With r2SCAN+rVV10, we obtain for Mg₂Au₉Ag [P4/mmm] a DOS near EF (about ±0.4 eV) of 0.275 states/eV per atom.
With DFT-r2SCAN, we obtain for a gallium substitutional on tin (next to 2 Si and 2 Sn) in Sn₂GeSi₁₁ [P1] (substitution level 1/4) (remark: doubtful) a substitution energy E_sub of -0.75 eV.
Calculations on the neutral titanium self-interstitial in Ti₆FeIn₂ [P6̄2m] (27-atom cell, chemical potentials of the pure elements) with DFT-PBEsol yield an energy of formation of 2.19 eV.
With PET-MAD-S 1.6 (machine-learned potential), we obtain for the (010) face of Ga₂AlP₃ [Cc] (11.6 Å thin film) a γ_surf of 0.95 J m⁻².
With DFT-PBEsol, we obtain for the (110) face of Ti₃RuPd₄ [P4/mmm] (11.2 Å thin film) a γ_surf of 1.93 J m⁻².
With BLYP, we obtain for neutral fluorine at an interstitial site in ordered Mg₀.₅Zn₀.₅O [P2/m] (supercell of 32 atoms) (remark: doubtful) a total magnetic moment per cell of 0.500 μ_B and a largest single-site spin moment (m_max) of 0.209 μ_B.
Calculations on a two-dimensional crystal of HfSn₂S₃Se₃ [R3] (3L) with rVV10 (remark: doubtful) yield an E_vac − E_CBM of 5.80 eV.
With MEAM (force field), we obtain for Fe₄Co₄Ni₅ [I4/m] a lowest Γ-point phonon frequency excluding acoustic modes (imaginary reported as negative) of 125.7 cm⁻¹.
Calculations on the (010) face of Ti₂V₃Si₄ [P2₁/c] (12.8 Å thin film) with DFT-HSE06 yield a workfunction of 3.74 eV.
With DFT-HSE06, we obtain for the (11-20) surface of Sc4Ru2ZnGa [R-3m] (9.1 Å film) a DOS near EF (about ±0.2 eV) of 0.524 states/eV per atom.
With vdW-DF-C09, we obtain for a two-dimensional crystal of AlSCl [P3m1] (2L) (remark: doubtful) an ionization potential (IP) of 7.50 eV.
Calculations on SrZnOTe [Cmc2₁] with HISS yield a calculated band gap of 3.19 eV.
Calculations on KPtO₆I [P312] with sX-LDA yield a calculated band gap of 3.92 eV.
With TASK, we obtain for Ag substituting for In in InNbO4 [P2/c] (25% Ag) (remark: doubtful: the cells may be in different spin or electronic states, so their differences needn't come from the stated change) a total magnetic moment per cell of 2 μ_B.
Calculations on a beryllium substitutional on boron in K₂LiBO₃ [C2] (substitution level 1/4) with DD-r2SCANH yield a calculated highest occupied to lowest unoccupied eigenvalue gap of 4.928 eV, a total magnetic moment per cell of 1 μ_B and a largest single-site spin moment (m_max) of 0.601 μ_B.
Calculations on Se substituting for P in chalcopyrite CdSnP2 [I-42d] (1 in 16) with DFT-r2SCAN yield an a-axis length of 5.949 Å, a length of lattice vector c of 11.72 Å, a ⟨dNN⟩ (dopant site, 4-fold coordination) of 2.716 Å and an atomic volume change ΔΩ/Ω0 of 1.527 %.
With DFT (LDA), we obtain for the (110) surface of IrRh2Pt [P4/mmm] (9.6 Å film) a workfunction of 5.42 eV.
With vdW-DF3-opt2, we obtain for a neutral Ge-on-Te antisite in Sc10Ge3Te3 [P-62m] (32-atom cell, from the pure elements) (remark: doubtful: it includes the strain energy of another functional's geometry) an energy of formation of 0.03 eV.
With DFT-PBEsol, we obtain for LaIrZn [Pnma] a Debye temperature from elastic constants of 213.6 K.
With r2SCAN+rVV10, we obtain for a platinum substitutional on ruthenium (16-fold site) in Cr₉Ru₄ [R3̄m] (substitution level 1/16) a DOS near EF (about ±0.4 eV) of 0.972 states/eV per atom.
Calculations on the (010) face of TiPtSi₂ [Pmn2₁] (16.7 Å thin film) with BEEF-vdW yield a workfunction of 4.23 eV.
Calculations on the (10-10) surface of Y3RhAl3Sn2 [P-62m] (18.6 Å film) with DFT-HSE06 (remark: doubtful: it includes the strain energy of another functional's geometry) yield a γ_surf of 1.07 J m⁻².
Calculations on the (100) face of Mn₂FeCo [I4̄m2] (5.2 Å thin film) with PBEsol+DMFT yield a largest paramagnetic-state d-shell local moment at long times of 3.424 μ_B and a max. d-shell μ_inst of 3.608 μ_B.
Calculations on a neutral antimony-site vacancy in Ca₂MnSbO₆ [C2/m] (40-atom cell, chemical potentials of the pure elements) with DFT-r2SCAN (remark: not the ground state; doubtful) yield an energy of formation of 5.89 eV.
Calculations on the (100) surface of Hf2Ni2Sn [P42/mnm] (14.0 Å film) with MACE-MPA-0 (machine-learned potential) yield a γ_surf of 1.65 J m⁻².
With DFT (LDA), we obtain for a silicon substitutional on gallium in Ca₃Cu₇Ga₂ [C2/m] (substitution level 1/6) a DOS near EF (about ±0.4 eV) of 0.472 states/eV per atom.
With DFT-HSE06, we obtain for Li₂CaMgBr₆ [R3] an electron band mass of 0.34 mₑ.
With optB88-vdW, we obtain for a neutral rhodium-site vacancy in cubic Laves phase CaRh₂ (supercell of 24 atoms) a DOS near EF (about ±0.4 eV) of 1.001 states/eV per atom.
Calculations on the (010) surface of Sr2SiO4 [Fddd] (10.2 Å film) with HISS (remark: doubtful: it includes the strain energy of another functional's geometry) yield a γ_surf of 1.15 J m⁻².
Calculations on the (112̄0) face of SrFeO₆I [P312] (5.2 Å thin film) with HISS (remark: not the ground state; doubtful: it includes the strain energy of another functional's geometry) yield a γ_surf of 1.53 J m⁻².
With DFT-r2SCAN, we obtain for ordered CuSn₀.₅Si₀.₅F₆ [P1̄] an electron band mass of 5.27 mₑ.
With vdW-DF2, we obtain for Pt₂CoPdNi₄Si₄ [I4mm] a volume per atom of 13.6 Å³ per atom.